crystal	theory	remark	ion-clamped dielectric constant	εs
amorphous Ti54Nb26Bi20 oxide	r2SCAN+rVV10	a learned potential made the glass	5.32	31.8